Simulation summary

[HSE06] CsRbCu2SSe in Cm, 2 + 2 superlattice: average distance between Cs and its 9 nearest neighbours = 3.715 Å, average distance between Rb and its 9 nearest neighbours = 3.665 Å